GeAs2Te2 (#12); HSE06; calculated E_gap: 0.00 eV
Nb-Pt-Sn compound NbPt2Sn2 (#156); r²SCAN; net spin moment: 0.00 μB per atom
TbAg2Si2 (I4/mmm); PBEsol, Reuss's bound at 300 K; PBEsol Reuss bulk modulus KR at room temperature: 108 GPa
SbIO6 (#148); r²SCAN; atomic volume: 11.6 Å^3/atom
La-Y-Au compound LaYAu (#62); PBEsol, at 300 K with vibrations; PBEsol volume at room temperature including vibrational effects: 27.69 Å^3/atom
Mg-Pt-In compound MgPtIn (#216); r²SCAN; atomic volume: 21.0 Å^3/atom
Mg-Au compound Mg3Au2 (#127); r²SCAN; formation energy per atom: -0.53 eV/atom
Pt-Ga compound PtGa (#62); PBEsol; room-temperature resistivity: 11.9 micro-ohm cm
Li5CuIn3 (P3m1); r²SCAN; solar absorptance of a flat surface: 35 %; localized surface plasmon resonance quality factor −ε1/ε2 at 300 nm: 1.02; reflectance R at λ = 300 nm: 64 %; visible light transmission (VLT) at 10 nm film thickness: 55 %; difference in %R between polarizations (λ = 300 nm): 4 points; principal plasma energy ratio ħω_p,mid/ħω_p,max: 1
Mg-Pd-Ga compound MgPd2Ga (#225); PBEsol; net spin moment: 0.00 μB per atom
Sc2H3P3O9 (#176); r²SCAN; net spin moment: 0.00 μB per atom
HfZrBr4Cl2 (C2/m); r2SCAN+rVV10; formation energy per atom: -1.72 eV/atom
Na3PO4 (R3c); r²SCAN; static εr: 7.2
potassium iron gallium telluride K2FeGaTe4 (#121); r2SCAN+rVV10; maximum atomic magnetic moment μ_max: 3.63 μB; spontaneous magnetization: 0.00 T; energy gain of the FM state over the most stable alternative spin configuration: -40 meV per magnetic atom
U-Ni-Ga compound U2NiGa6 (#225); PBEsol, quasi-harmonic to first order; direction-averaged linear CTE at room temperature from PBEsol: 11.6 ppm/°C; PBEsol mean coefficient of linear thermal expansion (CLTE) between 300 and 1000 K: 12.3 ppm/°C; PBEsol Grüneisen parameter γ at room temperature: 1.63; (∂P/∂T)_V at room temperature from PBEsol: 3.84 MPa/K
YRh2In (Fm-3m); r²SCAN; electrical resistivity of a square nanowire 8 nm wide at room temperature (r2SCAN): 54.3 micro-ohm cm